Calculated properties

Crystal  System  Method  Bader charge of the reacting Mo atom at the transition state [e]  Bader charge of the reacting C atom at the transition state [e]  Bader charge of the reacting H atom at the transition state [e]
Mo(110) (clean surface)  reaction Mo(NtBu)2(NMe2)2 → C12H29MoN4* + H* (by C-H scission; Mo(NtBu)2(NMe2)2 = bis(tert-butylimido)bis(dimethylamido)molybdenum), 1.54 nm² cell  r²SCAN+rVV10  0.20  0.12  -0.14